Calculated properties

compound	space group	system	method	remark	result
amorphous gallium zinc oxide with an atomic Ga:Zn ratio of 1:5	-	Zn atom (bonded to 4 O; 3.91 Å from the defect) at an O vacancy holding one H (charge +1; as H on metal; the missing O was bonded to 4 Zn; nearest metals Zn at 1.6 Å, Zn at 2.0 Å, Zn at 2.1 Å, Zn at 2.9 Å and Zn at 3.5 Å)	HSE06 on r²SCAN geometries	such values missed their lab check; a learned potential made the glass; the sign means little, as η is near 1	quadrupole coupling C_Q of ⁶⁷Zn -21.1 MHz
C1 N4 Si2	Aea2	niobium dopant on a silicon site (Nb<sub>Si</sub>)	HSE06	-	distance from the Nb atom to its nearest neighbour, N (charge +1) 1.90 Å; displacement of the Nb atom from the lattice site (charge +1) 0.16 Å; distance from the Nb atom to its nearest neighbour, N (charge 0) 1.97 Å; displacement of the Nb atom from the lattice site (charge 0) 0.27 Å; distance from the Nb atom to its nearest neighbour, N (charge -1) 2.04 Å; displacement of the Nb atom from the lattice site (charge -1) 0.43 Å
amorphous indium gallium oxide with an atomic In:Ga ratio of 3:1	-	O atom (neighbours In at 2.15 Å (which has 5 O), In at 2.20 Å (4 O), In at 2.22 Å (6 O), In at 2.40 Å (6 O); 3.27 Å from the defect) at an O vacancy holding one H (charge 0; as H on metal; the missing O was bonded to 2 In and 1 Ga; nearest metals In at 2.0 Å, Ga at 2.2 Å, Ga at 2.9 Å, In at 3.3 Å and In at 3.6 Å)	HSE06 on r²SCAN geometries	a learned potential made the glass; it may ionize in a larger cell; this form is never the stable one in HSE06	net s spin on the atom (in its PAW sphere) 0.012 electrons; net p spin on the atom (in its PAW sphere) 0.045 electrons
gas-phase abstraction Rh(C2H4)2(acac) + O → Rh(CH3C(O)CHC(CH2)O)(C2H4)2 + OH	-	acac: acetylacetonate	transition-state theory with Eckart tunneling on PBE0-D3(BJ)//ωB97X-D3(BJ)	not checked against measurements	log10 of the rate constant in cm³ molecule⁻¹ s⁻¹ (100 °C, high-pressure limit) -11.8; log10 of the rate constant in cm³ molecule⁻¹ s⁻¹ (200 °C, high-pressure limit) -11.7; log10 of the rate constant in cm³ molecule⁻¹ s⁻¹ (300 °C, high-pressure limit) -11.7; log10 of the rate constant in cm³ molecule⁻¹ s⁻¹ (400 °C, high-pressure limit) -11.6
diamond-cubic Ge	-	arsenic–vacancy pair (As<sub>Ge</sub>–V<sub>Ge</sub>), at the measured lattice, charge -2, spin 1/2, about Cs symmetry, nucleus: Ge with 4 Ge at 2.46 to 2.53 Å, 2.53 Å from the atom with the most spin, mean of 2 alike	DD-PBE0 on HSE06 geometries	probably depends on the cell's size; sensitive to the k-mesh; the isotropic part lacks core polarization	isotropic ⁷³Ge hyperfine coupling a -21.6 MHz; axial ⁷³Ge hyperfine coupling b (A∥ = a + 2b) -2.95 MHz
Ru(tmm)(CO)<sub>3</sub>* → Ru(CO)<sub>3</sub>* + tmm* on Ru(10-15) at a precoverage of 11.8 H per nm²	-	1.69 nm² cell, tmm: trimethylenemethane	rev-vdW-DF2	-	Ru-C distance in the transition state (breaking bond) 2.40 Å; magnitude of the transition state's imaginary frequency (rigid slab) 140 cm-1; net Bader charge on the adsorbate in the transition state -1.20 e; zero-point correction to the forward barrier -0.07 eV
gas-phase dissociative electron attachment e⁻ + CrO2(OH)(OtBu) → CrO2(OtBu) + OH⁻	-	-	ωB97M-V//ωB97X-D3(BJ)	not checked against measurements; the double hybrid and the other functionals disagree	thermochemical threshold energy at 0 K 1.50 eV
bilayer of GaSe-type GaInSe2 (Se-In-Ga-Se from the bottom) on SnSe2 sliding from AbC AccA to AbC BaaB stacking	-	stacking sequence read from the bottom up, capital letters denote anions, lattice-matched by strain	HSE06-D3(BJ) on r²SCAN+rVV10 geometries	not checked against measurements	change in the electrostatic potential step (vacuum above minus below) -40.5 mV; switchable 2D polarization (half the magnitude of the change in the vertical dipole per area) 0.179 pC/m
m-HfO<sub>2</sub>	-	oxygen divacancy (V<sub>O</sub>–V<sub>O</sub>), at O sites with 4 Hf neighbors (average 2.20 Å) and 4 Hf neighbors (average 2.20 Å), spin moment 1 μB in the -1 charge state and 0 μB in the -2 charge state	r²SCAN	the spin is unsure; such values missed their lab check	relaxation energy (charge -1, from the geometry of charge -2) 0.56 eV; Huang Rhys factor (charge -1, from the geometry of charge -2) 13; effective phonon energy (charge -1, along the -1/-2 configuration coordinate) 28 meV; relaxation energy (charge -2, from the geometry of charge -1) 0.51 eV; Huang Rhys factor (charge -2, from the geometry of charge -1) 12; effective phonon energy (charge -2, along the -1/-2 configuration coordinate) 27 meV
α-Al<sub>2</sub>O<sub>3</sub>	-	arsenic dopant on an aluminum site (As<sub>Al</sub>), N↑ − N↓ equivalent to 1 μB at q = -1 and 0 μB at q = -2	HSE06	such values missed their lab check	emission width at 0 K (hole capture at charge -2) 0.68 eV
4H-SiC	-	chlorine dopant on a carbon site complexed with antisite silicon on the carbon sublattice (Cl<sub>C</sub>–Si<sub>C</sub>), 4H polytype, charge +2, Cs symmetry, local vibrational mode: the highest of 2, in a phonon gap	r²SCAN	its lab check passed, but had no case like this	harmonic wavenumber 700 cm-1; harmonic wavenumber (³⁰Si in place of ²⁸Si at the defect's Si) 689 cm-1
isolated Ge adatom on H-terminated Si(100)-(2×1) (one H per dimer atom)	-	-	r²SCAN+rVV10	not checked against measurements	adsorption energy from the free atom (negative if bound) -2.548 eV
MoOCl<sub>3</sub>* + Zn* → MoOCl<sub>2</sub>* + ZnCl* on Mo(110) predosed to 14.3 Zn per nm²	-	supercell area of 1.12 nm²	harmonic transition-state theory on optB88-vdW//rev-vdW-DF2	the same calculation in rev-vdW-DF2 missed its lab check on clean surfaces' barriers; a lower minimum lies just before the saddle; may be too fast, as any rise to the separated fragments isn't counted	log10 of the forward rate constant in s⁻¹ (200 °C, per site at unit coverages) 12.9; log10 of the forward rate constant in s⁻¹ (300 °C, per site at unit coverages) 12.8; log10 of the forward rate constant in s⁻¹ (400 °C, per site at unit coverages) 12.8
substrate-free ZrO<sub>2</sub> film with a thickness of 5 cation layers, cut parallel to the (111) plane of the polar Pca21 crystal	-	c is the polar axis, O adatoms bound as peroxide, 4 per 46 Å² on each surface	r²SCAN on r²SCAN+rVV10 geometries	not checked against measurements	vacuum level at the polarization's positive face minus that at its negative face -1.09 eV
initially bare InP(110), after adsorbing 2.0 O per nm²	-	removal of one surface atom as PO(g), 1.47 nm² cell	RPBE//r²SCAN+rVV10	not checked against measurements; a rebuilt layer, which a real surface needn't reach; an upper bound	removal energy (at the easiest site found, with any ligands taken from the surface) 4.14 eV
Ge at an Ru site in a-Ru<sub>46</sub>W<sub>28</sub>N<sub>26</sub>	-	average over sites	PBEsol on r²SCAN geometries	not checked against measurements; a learned potential made the glass; only 2 sites gave a value; sites were chosen for an easy hop of the host's atom	binding energy to a neighbouring Ru vacancy (positive if they attract) 0.34 eV